First-principles data

tetragonal CsKMg2As2 (P4mm); vdW-DF2; me* 0.11 m0
KLaZr2O6 (P4/mmm); DFT (r2SCAN); me* 0.60 m0